Calculated properties

Crystal  Symmetry  Theory  ΔEf [eV per atom]
InAgHf₂  P4mm  LDA  -0.16
TiCd₂O₄  Pbam  SevenNet-l3i5 (machine-learned potential)  -1.86
Ga₃In₃P₄As₂  Cm  PET-OMAD-S (machine-learned potential)  -0.26
Nd2NiSn3  P6/mmm  GGA-PBE  -0.57